Simulation summary

| crystal | symmetry | case | method | remark | result | experimental value |
|---|---|---|---|---|---|---|
| ordered Ge0.5Si0.5O2 | Cmmm | N-on-O substitution (next to 2 Ge and 1 Si), 3.12% N doping, -1% biaxial strain in the (001) plane ({001} in the parent tetragonal cell) | PBEsol | - | net spin magnetisation per cell 0.999 Bohr magnetons | - |
| IrCuAl4 | I422 | - | r2SCAN | - | cell parameter a 6.023 Å; c 4.963 Å | - |
| PdNiSi4 | R-3m | (11-20) surface plane, t_film = 7.9 Å | rev-vdW-DF2 | doubtful: it includes the strain energy of another functional's geometry | surface energy σ 1.04 J/m^2 | - |
| Si2N2O | Cmc21 | neutral O vacancy, 30-atom cell | PBEsol | - | average nearest-neighbor outward relaxation at the defect site -0.246 Å; greatest distance moved by any host atom 0.259 Å | - |
| Ba2NbRuO6 | Fm-3m | - | r2SCAN | - | B0 181 GPa | - |
| cubic perovskite PbGeO3 | - | - | PBE+D3(BJ) | - | calculated HOMO-LUMO energy gap ΔEHL 0.000 eV | - |
| InAl2P3 | P3m1 | (11-20) surface plane, t_film = 8.0 Å | MACE-MPA-0 (machine-learned potential) | - | surface energy σ 0.67 J/m^2 | - |
| ordered WS1.5Se0.5 | Cm | ultrathin sheet, 1-layer | PBE+D3(BJ) | - | ΔHf -0.74 eV atom⁻¹ | - |
| Sc3Sb3Se2STe6 | - | ultrathin sheet | PBE | doubtful | conduction band minimum below the vacuum level 2.68 eV | - |
| NaTaO3 | R3c | (11-20) surface plane, t_film = 8.2 Å | r2SCAN | - | surface energy σ 1.40 J/m^2 | - |
| wurtzite GaN | - | Fe-on-Ga substitution, 1 out of 24 | r2SCAN | - | net spin magnetisation per cell 5 Bohr magnetons; highest spin moment of any atom 3.612 Bohr magnetons | - |
| Zn4TeSe2S | P-42m | - | SevenNet-l3i5 (machine-learned potential) | - | ΔHf -0.65 eV atom⁻¹ | - |
| LuSi2NbO8 | I-4m2 | - | SevenNet-l3i5 (machine-learned potential) | - | single-crystal elastic constant C44 85.26 GPa; Poisson's ratio (Voigt–Reuss–Hill average) 0.316; aggregate compressional wave velocity VP 7.711 km/s; S-wave velocity of the polycrystalline material 4.003 km/s; elastic-constant Debye temperature TD 598.0 K | - |
| CdZnS2 | P3m1 | (11-20) surface, 7.9 Å film | PBEsol | - | calculated Eg 2.10 eV | - |
| Cu4TiS4 | I-42m | (0 0 1) surface plane, t_film = 16.0 Å | PET-MAD-S 1.6 (machine-learned potential) | - | surface energy σ 0.30 J/m^2 | - |
| Y2Se3 | R-3m | sheet, 3 layers | LDA | - | cleavage energy 0.18 J/m^2 | - |
| InGaScSb3 | I4mm | Zr-on-In substitution, 1 out of 5 | PBE | - | average DOS within approximately ±0.4 eV of the Fermi level 0.430 states/eV per atom | - |
| 10H-PbI2 | - | - | r²SCAN+D3(BJ) | - | calculated direct band gap 2.650 eV | PbI2 (2H, P-3m1): band gap = 2.55 eV (single crystal, 4.5 K, extrapolated from n = 2, 3 exciton lines, E perpendicular to c, exciton series limit) |
| In4AlP4As | Cm | - | PET-OMat-S+D3(BJ) (machine-learned potential) | - | B0 66 GPa | - |
| RuNiSi2 | P4/mmm | (1 1 0) surface plane, t_film = 8.2 Å | SevenNet-l3i5 (machine-learned potential) | - | surface energy σ 1.11 J/m^2 | - |
| 3R-MoSe2 | - | ultrathin sheet, 2L | LDA | doubtful | conduction band minimum below the vacuum level 4.26 eV | - |
| TiTaC2 | P4/mmm | Hf-on-Ti substitution, 1 out of 8 | MACE-MPA-0 (machine-learned potential) | - | ΔE_sub -0.11 eV | - |
| diamond (C) | - | (1 1 1) surface plane, 4.1 Å layer with hydrogen surface passivation | rev-vdW-DF2 | - | IP 4.37 eV | - |
| BiAgSeTe | R3m | neutral vacancy on the Te sublattice, supercell size: 28 atoms | PBE0@PBE | - | calculated maximum gap around the Fermi energy 1.584 eV; calculated HOMO-LUMO energy gap ΔEHL 1.584 eV | - |